HSE06-D3(BJ)//r2SCAN+rVV10 with a ωB97M-V cluster correction gives the reaction N-H* + BEt3 → N-BEt2* + C2H6 (first ligand exchange) on β-Si3N4(0001) with 6.0 NH2 and 6.0 NH per nm² (1.50 nm² cell) (remark: r2SCAN+rVV10 missed its lab check on barriers) an activation barrier (from the adsorbed state) of 1.72 eV, a transition-state energy (relative to the separated reactants) of 0.70 eV, a reverse barrier (from the adsorbed products) of 2.48 eV and an overall barrier (largest rise from any state to a later one, desorption included) of 1.72 eV.
r2SCAN+rVV10 predicts that the ligand transfer O* + CCl4 → O-CCl3* + Cl*, which hands Cl to a top Ti atom (originally bonded to 5 O) on adsorbate-free anatase TiO2(101) (periodic surface cell, 1.55 nm² in area) (remark: not checked against measurements; the saddle may be that of another motion) has an activation barrier (from the adsorbed state) of 1.26 eV, a transition-state energy (relative to the separated reactants) of 0.67 eV, a reverse barrier of 2.39 eV and an overall barrier (largest rise from any state to a later one) of 1.26 eV.
RPBE//r2SCAN+rVV10 gives the etch step (*Ge)2(*GeH)GeCl + HCl(g) → (*Ge)(*GeH)GeCl2 + *GeH (HCl breaking the Ge-Ge back bond) on Ge(100)-(2×1), with one H on each dimer atom (1.28 nm² cell) (remark: r2SCAN+rVV10 missed its lab check on barriers) an activation barrier (from the adsorbed state) of 1.72 eV, a transition-state energy (relative to the separated reactants) of 1.84 eV, a reverse barrier of 1.23 eV and an overall barrier (largest rise from any state to a later one) of 1.84 eV.
HSE06-D3(BJ)//r2SCAN+rVV10 with a CCSD(T) cluster correction gives the etch step (*O)2Si(CH3)2 + H2O(g) → (*O)2Si(CH3)(OH) + CH4(g) (H2O replacing CH3) on a-SiO2 with 4.1 Si-CH3 groups/nm² (cleavage of the 1.85 Å bond of the Si initially coordinated by O at 1.64 and 1.65 Å and C at 1.84 and 1.85 Å, cell area 1.45 nm²) (remark: r2SCAN+rVV10 missed its lab check on barriers; may include the release of crowding strain; one patch of a glass that a learned potential made; one site of one small amorphous model) an activation barrier (from the adsorbed state) of 2.54 eV.
r2SCAN+rVV10 gives the reaction O-H* + GeH4 → O-GeH3* + H2 (first ligand exchange) on (0001) surface of α-Al2O3, hydroxylated with 15.3 bridging OH per nm² (simulation box cross-sectional area: 1.37 nm2) (remark: this method missed its lab check on barriers) an activation barrier (from the adsorbed state) of 2.05 eV, a transition-state energy (relative to the separated reactants) of 1.77 eV, a reverse barrier (from the adsorbed products) of 1.83 eV and an overall barrier (largest rise from any state to a later one, desorption included) of 2.05 eV.
r2SCAN+rVV10 gives the reaction O-GaEt2* + H2O2 → O-GaEt(OEt)* + H2O (oxidant's insertion; following O-H* + GaEt3 → O-GaEt2* + C2H6; the grafted Ga is bonded to one O and one OH of the surface) on hydroxylated β-Ga2O3(010), with 5.8 terminal OH and 5.8 bridging OH per nm² (1.37 nm² cell) (remark: not checked against measurements; a higher saddle may lie on the way; a lower path may exist; a structure isn't fully relaxed; the barrier may be largely the molecule's release from another site) an activation barrier (from the adsorbed state) of 1.22 eV, a transition-state energy (relative to the separated reactants) of 0.01 eV and a reverse barrier (from the adsorbed products) of 4.99 eV.
rev-vdW-DF2//r2SCAN+rVV10 predicts that the reaction Si-H* + Pt(acac)2 → Si-Pt(acac)* + Hacac (ligand exchange on a hydrogen-ended surface) on 2×1-reconstructed Si(100) surface with each dimer atom capped by a single hydrogen atom (simulation box cross-sectional area: 1.18 nm2) (remark: not checked against measurements; a higher saddle may lie on the way; crowded by its periodic images) has an activation barrier (from the adsorbed state) of 1.09 eV, a transition-state energy (relative to the separated reactants) of 0.30 eV, a reverse barrier (from an intermediate) of 1.46 eV and an overall barrier (largest rise from any state to a later one, desorption included) of 1.09 eV.
HSE06-D3(BJ)//r2SCAN+rVV10 with a ωB97M-V cluster correction gives the etch step (*Ge)2(*GeH)Si(OH) + HF(g) + HF(g) → (*Ge)2(*GeH)SiF + HF(g) + H2O(g) (HF replacing OH, with a second HF as the proton's relay) on OH/H-terminated Si0.5Ge0.5(100) (OH on Si and H on Ge in each dimer, alternating sides of the row) (site: Si, initial bonds: O 1.66 Å, Ge 2.39 Å, Ge 2.39 Å, Ge 2.46 Å, bond broken: 1.66 Å, cell area: 1.22 nm²) (remark: r2SCAN+rVV10 missed its lab check on barriers; one random arrangement of the alloy) an activation barrier (from the adsorbed state) of 1.09 eV and an overall barrier (largest rise from any state to a later one, desorption included) of 1.09 eV.
r2SCAN+rVV10 gives the ligand transfer F* + HCOOH → HCOO* + HF, which hands HCOO to a top La atom (originally bonded to 9 F) on LaF3 (0001) (periodic surface cell, 1.33 nm² in area) (remark: this method missed its lab check on barriers; a lower path may exist; the saddle may be that of another motion) an activation barrier (from the adsorbed state) of 0.48 eV, a transition-state energy (relative to the separated reactants) of -0.54 eV, a reverse barrier (from the adsorbed products) of 0.42 eV and an overall barrier (largest rise from any state to a later one, desorption included) of 1.02 eV.
rev-vdW-DF2//r2SCAN+rVV10 predicts that the reaction As (adatom) + P (top layer) → As (top layer) + P (adatom) (an adatom's exchange into the top layer) on clean InP(110) (1.47 nm² cell) (remark: not checked against measurements) has an activation barrier of 0.66 eV and a reverse barrier of 0.53 eV.
r2SCAN+rVV10 gives the ligand transfer F* + B(CH3)3 → CH3* + BF(CH3)2, which hands CH3 to a top Ga atom (originally bonded to 5 F) on GaF3(01-12) surface at its five-coordinated site (periodic surface cell, 2.01 nm² in area) (remark: this method missed its lab check on barriers; a lower path may exist) an activation barrier (from the adsorbed state) of 0.23 eV, a transition-state energy (relative to the separated reactants) of -0.58 eV and a reverse barrier (from the adsorbed products) of 0.60 eV.
ωB97M-V//r2SCAN+rVV10 gives the ligand transfer O* + BBr3 → O-BBr2* + Br*, which hands Br to a top Mg atom (originally bonded to 5 O) on clean (100) surface of MgO (periodic surface cell, 1.41 nm² in area) (remark: not checked against measurements; the ligand ends on another atom; the saddle may be that of another motion) an activation barrier (from the adsorbed state) of 0.74 eV, a transition-state energy (relative to the separated reactants) of -1.71 eV and a reverse barrier of 0.07 eV.